Simulation summary

ZrTi5CrN7 (I4mm, #107), [001], [100] shear strain component = +2.4% by DFT-PBEsol → density of states within about 0.4 eV of the Fermi level 0.416 states/eV per atom, spin polarisation near the Fermi level 1.48 %, largest spin moment on one atom 1.880 μB, energy relative to the unstrained cell 2.450 meV/atom, shear stress 3.385 GPa
Ni3Lu2Si5 (Ibam, #72) by RPBE → density of states within about 0.4 eV of the Fermi level 0.275 states/eV per atom
InB5N4P2 (P3m1, #156), fixed GaB5N4P2 cell by r²SCAN+rVV10 → density of states within about 0.4 eV of the Fermi level 0.287 states/eV per atom
V2TiNbO8 (Pm, #6) by RPBE → density of states within about 0.4 eV of the Fermi level 0.354 states/eV per atom, spin polarisation near the Fermi level 93.68 %, largest spin moment on one atom 1.416 μB
V3ZrO8 (C2/m, #12), -3% uniaxial strain parallel to [010] by r²SCAN+rVV10 → density of states within about 0.4 eV of the Fermi level 0.394 states/eV per atom, spin polarisation near the Fermi level 99.22 %, largest spin moment on one atom 1.072 μB
ZnAuMn2 (P4/mmm, #123), -1.5% uniaxial strain parallel to [001] by DFT-PBE → density of states within about 0.4 eV of the Fermi level 0.681 states/eV per atom, largest spin moment on one atom 3.602 μB, energy relative to the unstrained cell 0.640 meV/atom, uniaxial stress, positive in tension -0.772 GPa
ReW2NbS8 (Pmm2, #25), (010) plane strained biaxially by -0.8% by GFN1-xTB (tight binding) (remark: doubtful: it relaxed to a cell whose proportions differ from the given one's by over 8%) → density of states within about 0.4 eV of the Fermi level 0.471 states/eV per atom, energy relative to the unstrained cell 1.114 meV/atom, mean in-plane stress, positive in tension -1.418 GPa
Nb3ZrO8 (Cmmm, #65) by DFT-r2SCAN → density of states within about 0.4 eV of the Fermi level 0.464 states/eV per atom
NbHfO4 (Pc, #7) by rSCAN → density of states within about 0.4 eV of the Fermi level 0.411 states/eV per atom
TaSiCSn (P3m1) by rev-vdW-DF2 → density of states within about 0.4 eV of the Fermi level 0.681 states/eV per atom
WSiC2 (Pm, #6) by DFT-PBE → density of states within about 0.4 eV of the Fermi level 0.319 states/eV per atom
Ni5Pt4Fe3 (Amm2, #38), (010) plane strained biaxially by +3% by DFT-PBEsol (remark: doubtful: the average over energy may be far from the value at the Fermi level itself, and can even change the other way) → density of states within about 0.4 eV of the Fermi level 0.959 states/eV per atom
CuCdSSe (R3m, #160), fixed CdMnSSe cell by AM05 → density of states within about 0.4 eV of the Fermi level 0.587 states/eV per atom
Si3C2Ge (P3m1), at 4.5 GPa by LAK → density of states within about 0.4 eV of the Fermi level 0.183 states/eV per atom
Ti2SiGe3 (C2, #5) by DFT-PBE → density of states within about 0.4 eV of the Fermi level 0.375 states/eV per atom
TiVO4 (Pc), -2.25% uniaxial strain along [010], other dimensions held by DFT-PBEsol (remark: doubtful: the cell's symmetry or starting geometry may have kept it from a lower structure) → density of states within about 0.4 eV of the Fermi level 0.419 states/eV per atom, spin polarisation near the Fermi level 82.92 %, largest spin moment on one atom 0.722 μB, energy relative to the unstrained cell 5.862 meV/atom, uniaxial stress, positive in tension -5.762 GPa